formula & case & functional & remark & result \\
\hline
HCO(ads) → CO(ads) + H(ads) on Si-terminated tetragonal MoSi$_{2}$(112) & - & optB88-vdW//rev-vdW-DF2 & the same calculation in rev-vdW-DF2 missed its lab check & barrier height from the adsorbed reactant to the transition state 1.13 eV \\
CH$_{3}$CCHC(CH$_{2}$)O* → CH$_{3}$CCHC(CH)O* + H* on Mo(321) & - & RPBE//rev-vdW-DF2 & - & barrier height from the adsorbed reactant to the transition state 1.11 eV \\
elementary step cyclo[CH(SiI$_{3}$)CHCHCHCH]_ads → Cp_ads + SiI$_{3}$_ads at the silicon-terminated TaSi$_{2}$(10$\bar{1}$2) surface & - & RPBE//rev-vdW-DF2 & the reactant is unbound in this method, so this means little & barrier height from the adsorbed reactant to the transition state 1.02 eV \\
H loss from cyclic CCHCHCHCH* to cyclic CCCHCHCH* and adsorbed H on Al-terminated Al$_{3}$Ti(110) & - & rev-vdW-DF2 & this method missed its lab check & barrier height from the adsorbed reactant to the transition state 0.92 eV \\
SiI$_{3}$OCH(CH$_{2}$N(CH$_{3}$)$_{2}$)(CH$_{3}$)* → SiI$_{3}$* + dmap* on the Ni/Si-terminated NiSi(111) surface & dmap: 1-dimethylamino-2-propoxide & r2SCAN+rVV10//rev-vdW-DF2 & the same calculation in rev-vdW-DF2 missed its lab check; a lower path, on which other bonds change too, may exist; it probably has a faster way to split; only an estimate, as no saddle converged & barrier height from the adsorbed reactant to the transition state 1.19 eV; transition-state energy referenced to the vapor-phase reactant -0.80 eV \\
the reaction CHCO* → CH* + CO* on Ru(0001) & - & optB88-vdW//rev-vdW-DF2 & the same calculation in rev-vdW-DF2 missed its lab check & barrier height from the adsorbed reactant to the transition state 0.34 eV \\
formation of IrO* and chd* from IrO(chd)* on the Ir(111) facet & chd: 1,3-cyclohexadiene & optB88-vdW//rev-vdW-DF2 & the same calculation in rev-vdW-DF2 missed its lab check & barrier height from the adsorbed reactant to the transition state 1.42 eV \\
CHCCHO* → HCO* + CHC* on Co(0001) & - & rev-vdW-DF2 & this method missed its lab check & barrier height from the adsorbed reactant to the transition state 0.79 eV; transition-state energy referenced to the vapor-phase reactant -2.62 eV \\
the reaction CH3N* → CH3* + N* on Si-terminated IrSi(011) (axes b < a < c) & - & optB88-vdW//rev-vdW-DF2 & the same calculation in rev-vdW-DF2 missed its lab check & barrier height from the adsorbed reactant to the transition state 2.05 eV \\
the reaction SiH3OC(CH3)(CHC(CH3)(O))* → acac* + SiH3* on Ru/Si-terminated CsCl-type RuSi(110) & acac: acetylacetonate & RPBE//rev-vdW-DF2 & a lower, chelated state may have been missed; it probably has a faster way to split & barrier height from the adsorbed reactant to the transition state 0.96 eV \\
the reaction C2H5* → CH3* + CH2* on Si-terminated NiSi2(111) & - & rev-vdW-DF2 & this method missed its lab check & barrier height from the adsorbed reactant to the transition state 2.62 eV \\
the reaction CH3NH2* → CH2NH2* + H* on Al/Sc-terminated Al3Sc(111) & - & RPBE//rev-vdW-DF2 & - & barrier height from the adsorbed reactant to the transition state 1.58 eV; transition-state energy referenced to the vapor-phase reactant 0.94 eV \\
surface dissociation of adsorbed Si$_{2}$ to 2 adsorbed Si atoms on the aluminum-terminated (100) facet of RuAl & - & optB88-vdW//rev-vdW-DF2 & the same calculation in rev-vdW-DF2 missed its lab check & barrier height from the adsorbed reactant to the transition state 0.73 eV \\
the reaction Mo(N(CH3)2)3(NH3)* → Mo(N(CH3)2)2(NH3)* + N(CH3)2* on Mo/N-terminated β-Mo2N(001) & - & r2SCAN+rVV10//rev-vdW-DF2 & the same calculation in rev-vdW-DF2 missed its lab check & barrier height from the adsorbed reactant to the transition state 0.16 eV \\
scission of chemisorbed TiCl into adsorbed Ti and Cl on C54-TiSi$_{2}$(111) terminated by Si & - & RPBE//rev-vdW-DF2 & - & barrier height from the adsorbed reactant to the transition state 1.39 eV \\
the reaction NiCp(NO)* → Ni(NO)* + (Cp)* on Al/Ni-terminated NiAl(110) & - & optB88-vdW//rev-vdW-DF2 & the same calculation in rev-vdW-DF2 missed its lab check & barrier height from the adsorbed reactant to the transition state 1.64 eV; transition-state energy referenced to the vapor-phase reactant -0.59 eV \\
decomposition of adsorbed Ti(NH)Br$_{2}$ to adsorbed TiBr$_{2}$ and adsorbed NH on N/Ti-terminated TiN(100) & - & r2SCAN+rVV10//rev-vdW-DF2 & the same calculation in rev-vdW-DF2 missed its lab check; the saddle has no imaginary mode on a rigid slab; the barrier may be too low, as DFT didn't follow the whole path & barrier height from the adsorbed reactant to the transition state 2.64 eV \\
cyclo[CCH(O)CHCHCH]* → CCHCHCHCHO* on Rh(211) & - & optB88-vdW//rev-vdW-DF2 & the same calculation in rev-vdW-DF2 missed its lab check & barrier height from the adsorbed reactant to the transition state 0.84 eV \\
CH$_{3}$NC(CH$_{3}$)NCH$_{2}$* → CH$_{2}$NC(CH$_{3}$)NCH$_{2}$* + H* step on the Ni-terminated δ-Ni$_{2}$Si(100) slab (axes b < a < c) & - & rev-vdW-DF2 & this method missed its lab check & barrier height from the adsorbed reactant to the transition state 1.09 eV; transition-state energy referenced to the vapor-phase reactant -1.68 eV \\
MoO(OH)Br$_{2}$(a) → MoO$_{2}$Br$_{2}$(a) + H(a) on the Si-terminated (110) face of Mo$_{3}$Si & - & r2SCAN+rVV10//rev-vdW-DF2 & the same calculation in rev-vdW-DF2 missed its lab check & barrier height from the adsorbed reactant to the transition state 1.30 eV \\
WHO2Cl(a) → WO2Cl(a) + H(a) on the W(110) facet & - & optB88-vdW//rev-vdW-DF2 & the same calculation in rev-vdW-DF2 missed its lab check & barrier height from the adsorbed reactant to the transition state 0.06 eV \\
the reaction Nb(Cp)* → Nb* + (Cp)* on Si-terminated NbSi2(10-12) & - & RPBE//rev-vdW-DF2 & a much lower path may exist; DFT didn't follow the whole path & barrier height from the adsorbed reactant to the transition state 3.23 eV \\
*CH$_{2}$ → *CH + *H on the Hf/N-terminated HfN(100) facet & - & rev-vdW-DF2 & this method missed its lab check; the program warned about an electronic state & barrier height from the adsorbed reactant to the transition state 1.59 eV \\
CH$_{3}$CH* → CH$_{3}$C* + H* on Cu(111) & - & rev-vdW-DF2 & this method missed its lab check & barrier height from the adsorbed reactant to the transition state 0.75 eV \\